Compound & Symmetry & System & Functional & Remark & Result \\
\hline
(001) Fe3Mn2 surface & Immm & 12.5 Å slab & PBE & doubtful & electron work function 4.27 eV \\
SrZn2N2 & P-3m1 & (11-20) surface, 5.4 Å film & PET-MAD-S 1.6 (machine-learned potential) & - & surface energy 1.25 J m-2 \\
(110) InNaCs2Cl6 surface & Fm-3m & 7.4 Å slab & r2SCAN & - & valence band maximum below the vacuum level 7.19 eV \\
SnPbGe2 & Pm & - & PET-MAD-S 1.6 (machine-learned potential) & - & atomic volume 30.5 Å^3/atom \\